## Cu2 Mo1 Ti5 (space group I4/mmm)
DFT (PBEsol) results
formation energy: -0.07 eV per atom

## In5 Sn2 (space group C2/m)
DFT (LDA) results
remark: doubtful: it includes the strain energy of another functional's geometry
formation energy: 0.02 eV per atom

## Ga1 In1 Rh8 Sc4 Zn2 (space group I4/mmm)
DFT (PBEsol) results
formation energy: -0.84 eV per atom

## Cu1 Fe1 Pb1 (space group P4/nmm)
DFT (r2SCAN) results
formation energy: 0.26 eV per atom

## Fe1 Mn2 Ni8 Pt1 (space group Cm)
DFT (PBEsol) results
formation energy: -0.12 eV per atom

## Se6 Sn1 Ti2 (space group C2/m)
r2SCAN+D3(BJ) results
formation energy: -0.97 eV per atom

## Hf2ZrS4Te2 (space group P-3m1)
MACE-MPA-0 (machine-learned potential) results
remark: doubtful: it includes the strain energy of another functional's geometry
formation energy: -1.30 eV per atom

## H1 K1 O3 Te1 (space group P-1)
DFT (PBEsol) results
formation energy: -1.38 eV per atom

## ZrTi2PtSi4 (space group Pm)
DFT (r2SCAN) results
formation energy: -0.63 eV per atom

## Ag2 Au8 Nb1 V1 (space group P4/mmm)
PET-OMat-S (machine-learned potential) results
formation energy: -0.07 eV per atom

## Co1 Mo1 Nb1 Ti1 (space group P4mm)
PET-OMat-S (machine-learned potential) results
formation energy: -0.15 eV per atom

## Fe1 Nb1 O6 Sr2 (space group Fm-3m)
LAK results
remark: doubtful: it includes the strain energy of another functional's geometry
formation energy: -2.96 eV per atom

## Au2AgSn (space group R3m)
hybrid DFT (HSE06) results
formation energy: 0.02 eV per atom

## Nb2CrAg (space group P4/mmm)
AM05 results
remark: doubtful: it includes the strain energy of another functional's geometry
formation energy: 0.22 eV per atom

## Cd2 Hg1 S2 Te1 (space group P3m1)
PET-OMAD-S (machine-learned potential) results
formation energy: -0.39 eV per atom

## Pd1 Y1 (space group Cmcm)
AM05 results
remark: doubtful: it includes the strain energy of another functional's geometry
formation energy: -0.86 eV per atom
measured: Pd1 Y1 (phase not stated): formation enthalpy -190 kJ/mol (298 K, high temperature calorimetry)

## LaY2ScP4 (space group Imma), Imma order with 46% unlike pairs
SG4 results
remark: doubtful: it includes the strain energy of another functional's geometry
formation energy: -1.52 eV per atom

## Hf1 S4 Se2 Sn2 (space group P-3m1)
MACE-MPA-0+D3(BJ) (machine-learned potential) results
formation energy: -0.88 eV per atom

## Au2 La3 (space group P4/mbm)
OFR2 results
formation energy: -0.67 eV per atom

## NaSnSb (space group P63mc)
DFT (r2SCAN) results
formation energy: -0.32 eV per atom

## B2 Fe3 Pu1 (space group P6/mmm)
MS-PBEl results
remark: doubtful
formation energy: -0.33 eV per atom

## Cu1 Ni6 Pt1 (space group P4/mmm)
hybrid DFT (HSE06) results
formation energy: -0.12 eV per atom

## Zn7S5SeTe (space group R3m)
DFT (LDA) results
remark: doubtful: it includes the strain energy of another functional's geometry
formation energy: -0.53 eV per atom

## Mn3 Sb1 (space group Cmcm)
DFT (PBEsol) results
remark: doubtful: it relaxed to a cell whose proportions differ from the given one's by over 8%
formation energy: 0.01 eV per atom

## Ag1 Ba2 Li1 P2 (space group P-6m2)
DFT (PBEsol) results
formation energy: -0.85 eV per atom

## Cu2 Mn1 Sn1 (space group I4/mmm)
OFR2 results
remark: not the ground state; doubtful: it includes the strain energy of another functional's geometry
formation energy: 0.09 eV per atom

## Sn1 Ta1 W2 (space group Ama2)
DFT (r2SCAN) results
formation energy: 0.16 eV per atom

## Al1 Ga2 N2 Sb1 (space group P63mc)
hybrid DFT (HSE06) results
remark: doubtful: it includes the strain energy of another functional's geometry
formation energy: -0.27 eV per atom

## Ba1 Ce1 Ge2 (space group Cmcm)
DFT (r2SCAN) results
remark: doubtful
formation energy: -0.75 eV per atom

## BaMgYTaO6 (space group F-43m)
hybrid DFT (HSE06) results
formation energy: -3.04 eV per atom

## Ba2 S1 Se3 Si1 (space group P21/m)
OFR2 results
remark: doubtful: it includes the strain energy of another functional's geometry
formation energy: -1.61 eV per atom

## Ga1 La2 Ni4 Si3 (space group P-4m2)
hybrid DFT (HSE06) results
remark: doubtful: it includes the strain energy of another functional's geometry
formation energy: -0.76 eV per atom